{"compound": "Li7Si2", "space_group": "P-3m1", "method": "PBE", "net magnetic moment [μB/atom]": 0.00}
{"compound": "tetragonal samarium oxybromide (SmOBr)", "space_group": "No. 129", "method": "optB86b-vdW", "remark": "4f moments left out", "net magnetic moment [μB/atom]": 0.00}
{"compound": "Na3CuC4", "space_group": "R3m", "method": "r2SCAN", "net magnetic moment [μB/atom]": 0.00}
{"compound": "tetragonal CdTl4F6", "space_group": "No. 139", "method": "HSEsol", "net magnetic moment [μB/atom]": 0.00}
{"compound": "monoclinic cobalt iodide (CoI2)", "space_group": "No. 5", "method": "r²SCAN+U", "net magnetic moment [μB/atom]": 0.00}
{"compound": "monoclinic Be2GeSiN4", "space_group": "No. 6", "method": "r²SCANh", "net magnetic moment [μB/atom]": 0.00}
{"compound": "PrB2O4Cl", "space_group": "P-1", "method": "r²SCAN+rVV10", "remark": "4f moments left out", "net magnetic moment [μB/atom]": 0.00}
{"compound": "trigonal MnAg2F6", "space_group": "No. 162", "method": "r²SCAN+U", "remark": "the magnetic order is undecided", "net magnetic moment [μB/atom]": 0.33}
{"compound": "monoclinic MnCuKO3", "space_group": "No. 15", "method": "r2SCAN", "net magnetic moment [μB/atom]": 0.00}
{"compound": "monoclinic CrCsBr2Cl", "space_group": "No. 9", "method": "r²SCAN+rVV10", "net magnetic moment [μB/atom]": 0.00}
{"compound": "tetragonal Fe4LaRbAs4", "space_group": "No. 123", "method": "r2SCAN", "net magnetic moment [μB/atom]": 0.00}
{"compound": "orthorhombic PbPt4Rb", "space_group": "No. 65", "method": "LDA", "net magnetic moment [μB/atom]": 0.00}
{"compound": "MnAlSb2O6", "space_group": "P1", "method": "r²SCAN+rVV10", "remark": "the magnetic order is undecided", "net magnetic moment [μB/atom]": 0.40}
{"compound": "tetragonal Ni2TlSe2", "space_group": "No. 139", "method": "r2SCAN", "net magnetic moment [μB/atom]": 0.00}
{"compound": "rhombohedral TiHfMg2O6", "space_group": "No. 146", "method": "PBE", "net magnetic moment [μB/atom]": 0.00}
{"compound": "rhombohedral indium oxychloride (InOCl)", "space_group": "No. 166", "method": "HSEsol", "net magnetic moment [μB/atom]": 0.00}
{"compound": "triclinic Ac4YLu3O12", "space_group": "No. 2", "method": "r2SCAN", "net magnetic moment [μB/atom]": 0.00}
{"compound": "trigonal Co13Zr3Sc2", "space_group": "No. 156", "method": "r2SCAN", "net magnetic moment [μB/atom]": 0.89}
{"compound": "Y5Pt3Hg2Pb5", "space_group": "I-4m2", "method": "r2SCAN", "net magnetic moment [μB/atom]": 0.00}
{"compound": "tetragonal MnCs3Cl5", "space_group": "No. 140", "method": "r²SCAN+rVV10", "net magnetic moment [μB/atom]": 0.00}
{"compound": "Ba3Ni4O12", "space_group": "P-6m2", "method": "r2SCAN", "net magnetic moment [μB/atom]": 0.11}
{"compound": "CdZn3Te4", "space_group": "P-4m2", "method": "r2SCAN", "net magnetic moment [μB/atom]": 0.00}
{"compound": "Mn3Co6Ga2Ge6", "space_group": "R-3m", "method": "r2SCAN", "net magnetic moment [μB/atom]": 0.00}
{"compound": "orthorhombic CrAsTe", "space_group": "No. 29", "method": "PBE", "net magnetic moment [μB/atom]": 1.00}